A (0001)-oriented surface of Zr3N2 (R-3c, No. 167) (10.4 Å film) was studied in PBEsol, where its average nearest-neighbor distance ⟨dNN⟩ equals 2.165 Å, its distance between the top and bottom atomic planes of the slab equals 9.461 Å and its minimum nearest-neighbour distance equals 2.042 Å. A (101)-oriented surface of CuAl2-type Zr2Ni (4.1 Å film) was studied in PBE, where its average nearest-neighbor distance ⟨dNN⟩ equals 2.521 Å, its distance between the top and bottom atomic planes of the slab equals 2.446 Å and its minimum nearest-neighbour distance equals 2.447 Å.